DFT results

Crystal	Symmetry	System	Functional	Remark	Formation energy [eV]
PtGaGe	F-43m	neutral Ga vacancy, 24-atom cell, from the pure elements	DFT-LDA	doubtful: it includes the strain energy of another functional's geometry	1.8
HfZr2TiN4	P3m1	neutral N vacancy (next to 3 Hf and 3 Zr), 32-atom cell, from the pure elements	DFT (PBEsol)	-	3.6
trigonal Zr₂Pd₃NiAl₂	P3m1	neutral Ni vacancy defect (v_Ni), 32-atom supercell, referenced to the pure elements	MACE-MPA-0 (machine-learned potential)	-	1.9
trigonal ScGeSb₃Te₇	P3m1	neutral Te vacancy defect (v_Te) (site 4 of 7), 36-atom supercell, referenced to the pure elements	rVV10	-	1.7
monoclinic ordered Mg₀.₂Cd₀.₄Zn₀.₄O	Cm	neutral Cd antisite on the Zn site (Cd_Zn), 30-atom supercell, referenced to the pure elements	PET-OMat-S (machine-learned potential)	-	1.0
LaScAl4	C2/m	neutral Sc-on-La antisite, 36-atom cell, from the pure elements	rSCAN	doubtful: it includes the strain energy of another functional's geometry	0.0
trigonal ordered In₁.₅Al₀.₅NP	P3m1	neutral Al antisite on the P site (Al_P) (next to 4 In), 32-atom supercell, referenced to the pure elements	MACE-MPA-0 (machine-learned potential)	-	2.0
cubic Ba₄CaSn₃O₁₂	Im3̄m	neutral Sn vacancy defect (v_Sn), 40-atom supercell, referenced to the pure elements	DFT (PBEsol)	-	11.9
tetragonal ordered Pd₂ZnSn₀.₅Ge₀.₅	P4/mmm	neutral Pd vacancy defect (v_Pd), 32-atom supercell, referenced to the pure elements	DFT (PBEsol)	-	1.0
trigonal TaVN	P3m1	neutral N self-interstitial (Nᵢ), 27-atom supercell, referenced to the pure elements	PET-OMat-S (machine-learned potential)	-	-1.0
monoclinic ordered Hg₀.₈Zn₀.₂Se₀.₄Te₀.₆	Cm	neutral Hg vacancy defect (v_Hg) (site 2 of 4), 30-atom supercell, referenced to the pure elements	DFT-LDA	doubtful: it includes the strain energy of another functional's geometry	1.4
triclinic Mn₂RhSe₄	P1	neutral interstitial H atom (Hᵢ), 35-atom supercell, referenced to the pure elements	DFT-LDA	doubtful: it includes the strain energy of another functional's geometry	0.4
orthorhombic ordered CuGa₀.₅Al₀.₅O₂	Pmma	neutral Cu antisite on the Ga site (Cu_Ga), 32-atom supercell, referenced to the pure elements	r2SCAN meta-GGA	-	3.3
orthorhombic TcF₂Cl₂	Cmmm	neutral Tc vacancy defect (v_Tc), 30-atom supercell, referenced to the pure elements	PET-OMat-S (machine-learned potential)	doubtful: it includes the strain energy of another functional's geometry	6.4
rhombohedral Y₈As₃Te₄S	R3̄m	neutral Y vacancy defect (v_Y) (next to 2 As, 1 S and 3 Te), 32-atom supercell, referenced to the pure elements	r2SCAN meta-GGA	-	2.0
SrRhGa6	P4/mmm	neutral Ga vacancy (5-fold site), 32-atom cell, from the pure elements	OFR2	doubtful: it includes the strain energy of another functional's geometry	1.3
tetragonal Mg₂SiTe₄	I4̄2m	neutral Si vacancy defect (v_Si), 56-atom supercell, referenced to the pure elements	r2SCAN meta-GGA	-	3.2
Cs2Ni3S4	Fmmm	neutral S interstitial, 36-atom cell, from the pure elements	DFT (PBEsol)	-	0.5
monoclinic In₂BiSbTe₄	P2/m	neutral In antisite on the Bi site (In_Bi), 32-atom supercell, referenced to the pure elements	SOGGA	doubtful	-0.2
trigonal HfPt₄Se₉Te	P3m1	neutral Te antisite on the Se site (Te_Se) (site 4 of 9), 45-atom supercell, referenced to the pure elements	r2SCAN meta-GGA	doubtful: it includes the strain energy of another functional's geometry	0.2
rhombohedral KLa₂TaO₆	R3	neutral O vacancy defect (v_O) (3-fold site), 30-atom supercell, referenced to the pure elements	HSE06 hybrid DFT	doubtful: it includes the strain energy of another functional's geometry	6.4
Si6CGe5	Pm	neutral C interstitial, 24-atom cell, from the pure elements	r2SCAN meta-GGA	-	0.9
antifluorite Li₂S	Fm3̄m	neutral S vacancy defect (v_S), 48-site supercell, μ_S at the S-rich limit	rSCAN	doubtful: it includes the strain energy of another functional's geometry	5.3
monoclinic ScNiF₅	C2/c	neutral interstitial He atom (Heᵢ), 28-atom supercell, referenced to the pure elements	r2SCAN meta-GGA	not the ground state	0.4